Calculated properties

| formula | space group | system | theory | specific surface energy [J m⁻²] |
|---|---|---|---|---|
| D0a Pt3Nb | - | (1 0 0) slab | r²SCAN | 1.95 |
| AuCd7Sb16 | I222 | (010) surface | r²SCAN+rVV10 | 0.41 |